DFT results

tetragonal Cd2HgS2Te (I-4m2, tetragonal) | SevenNet-l3i5 (machine-learned potential) | Voigt–Reuss–Hill shear modulus: 13.13 GPa | VRH-averaged elastic modulus E: 35.85 GPa | stiffness matrix element C11: 67.08 GPa | stiffness matrix element C12: 28.69 GPa | stiffness matrix element C13: 38.96 GPa | stiffness matrix element C33: 51.45 GPa
tetragonal Ti2TaIr (P4_2/mmc, tetragonal) | r2SCAN+rVV10+SOC | D(E) averaged from about 0.2 eV below to about 0.2 eV above E_F: 0.961 states/eV per atom
CoSnCl5F (P1), at 1 GPa | r²SCAN | volume: 20.9 Å³ per atom
rhombohedral BeCd4S4Se (R3m, rhombohedral) | r²SCAN (remark: without LO-TO splitting) | highest optical phonon frequency at Γ: 605 cm⁻¹
trigonal CaNi2InZn2 (P-3m1, trigonal) | HSE03 (remark: without LO-TO splitting) | highest optical phonon frequency at Γ: 197 cm⁻¹
hexagonal VS2 (P6_3mc, hexagonal) | HSE06+D3(BJ) (remark: doubtful) | calculated band gap: 0.32 eV
rhombohedral Mg3Rh3In (R-3m, rhombohedral) | WC | D(E) averaged from about 0.2 eV below to about 0.2 eV above E_F: 0.284 states/eV per atom
rhombohedral BaCN2 (R-3m, rhombohedral) | WC | calculated band gap: 2.98 eV
ScZn2Si (P4/mmm) | PBEsol | volume: 15.3 Å³ per atom
hexagonal Sr2AuCuAs2 (P-6m2, hexagonal) | r²SCAN | mass density: 6.840 g/cm3 | nearest-neighbor distance averaged over all atoms: 2.787 Å | unit-cell edge length a: 4.388 Å | c: 8.527 Å | average Au-site bond length (3 nearest neighbors): 2.533 Å
monoclinic Sc4Zr2Pd5Pt (C2/m, monoclinic) | r²SCAN (remark: doubtful: the cell and its end members may not have kept one structure) | mixing energy relative to Sc2ZrPt3 and Sc2ZrPd3 in the Immm structure: 3.797 meV/atom
HfZr2CN2 (Imm2) | r²SCAN | volume: 12.2 Å³ per atom
tetragonal BaSn2S3 (I4/mmm, tetragonal) | mTASK | calculated band gap: 1.13 eV
K3Na3H4F2 (Cm) | r2SCAN+D3(BJ) (remark: doubtful: it includes the strain energy of another functional's geometry) | E_f: -1.15 eV atom⁻¹
trigonal NbZr5C6 (P-3m1, trigonal), constrained to the NbTi5C6 lattice | r²SCAN | lowest zone-center optical phonon frequency (negative if imaginary): 132.3 cm⁻¹
Lu4SnC2Sb (P-6m2) | PET-OMAD-S (machine-learned potential) | K_0: 84 GPa